First-principles data

We ran vdW-DF-cx on CoFeMn (P3m1) and found that its net magnetization is 0.1 μB per atom.